Simulation summary

We ran LDA on r²SCAN+rVV10 geometries on a substrate-free HfO₂ film with a thickness of 8 cation layers, cut parallel to the (011) plane of the polar Pca21 crystal (polar axis c, with 3 × (O replaced by 2 F) on each face per 37 Å² cell) (remark: not checked against measurements; includes the effect of the field from its faces' net charge) and found that its slab excess energy over the bulk crystal and isolated HF and H₂O at 0 K, divided by the combined area of both faces is -0.718 J/m² and its relative energy ΔE with the bulk m-phase (P21/c) and isolated HF and H₂O at 0 K as reference states is -159.6 meV per cation.